Calculated properties

Within HSE06+D3, LiP$_{5}$ (space group Pna2$_{1}$, orthorhombic) is found to have a computed smallest direct band-gap energy E$_{g}$,dir of 1.71 eV, a crystal density of 2.55 g/cm^3 and an energy relative to competing phases of -14 meV per atom.

Nd3MnBi5 (space group P63/mcm) was studied in r2SCAN+rVV10 (remark: 4f moments left out), where its largest atomic magnetic moment equals 4.16 μ_B, its J$_{s}$ equals 0.17 T, its unsigned degree of spin polarisation at E$_{F}$ equals 30 % and its energy gain of the FM state over the most stable alternative spin configuration equals 40 meV per magnetic atom.

K$_{4}$RuO$_{4}$ (space group I4/m, tetragonal) was studied in r2SCAN+rVV10 (remark: the magnetic order is undecided), where its total magnetic moment per atom equals 0.22 μB per atom.

Within r2SCAN, a (100) slab of Na$_{2}$Bi$_{4}$O$_{7}$ (space group C2/c, monoclinic) is found to have a specific surface energy of 0.27 J m⁻².

ZrTi$_{2}$Bi (space group Cmcm, orthorhombic) was studied in r2SCAN, where its total magnetic moment per atom equals 0.00 μB per atom.

Within r2SCAN, Fe$_{7}$Ni$_{3}$ (space group P4/mmm, tetragonal) is found to have a ratio of the second-largest to the largest principal plasma energy of 1, a solar-weighted absorptance of a planar surface of 36 %, a light transmittance τ$_{v}$ of a layer of thickness 10 nm under daylight illumination of 20 %, a plasmonic figure of merit −ε′/ε″ at 250 nm of 0.64, a reflectance at 250 nm of 52 % and a reflectivity difference ΔR between polarisations at λ = 250 nm of 0 points.

YBiO$_{4}$ (space group P2/c, monoclinic) was studied in r2SCAN, where its bulk modulus B equals 134 GPa.

YZrN$_{2}$ (space group R$\bar{3}$m, rhombohedral) was studied in r2SCAN, where its electrical resistivity of a square nanowire 8 nm wide at 300 K (r2SCAN) equals 28.5 μΩ-cm.

Ca$_{2}$FeCrO$_{5}$ (space group Pnma, orthorhombic) (gap: own, wavelength: 248, period: 100, width: 30, height: 150) was studied in Meep, on r2SCAN+U, where its ER of the wire-grid polarizer (WGP) at 248 nm equals 12.1 dB and its optical transmission through the wire-grid polarizer (WGP) at 248 nm equals 61 %.

Ir$_{2}$ZrSi (space group Cmcm, orthorhombic) was studied in r2SCAN, where its ξ$_{0}$ (clean limit, r2SCAN) equals 469 nm, its λ$_{L}$ (clean limit, r2SCAN) equals 72 nm, its r2SCAN-calculated λ × mean-squared phonon energy equals 153 meV² and its α²F-weighted log-average phonon energy from r2SCAN equals 14.2 meV.

Within G0W0 from r2SCAN, Sc2RuIn (space group Fm-3m) is found to have an excited-electron lifetime at 2 eV from one-shot GW of 6.6 fs, a G0W0 electron inelastic mean free path at 2 eV of 1.8 nm, a G0W0 electron inelastic mean free path at 5 eV of 0.5 nm, a quasihole lifetime at 2 eV from one-shot GW of 5.7 fs and an inelastic mean free path (IMFP) of 2 eV holes from G₀W₀ of 1.0 nm.

Ruddlesden–Popper Ba$_{3}$Zr$_{2}$O$_{7}$ was studied in r2SCAN, where its static dielectric constant equals 38.1.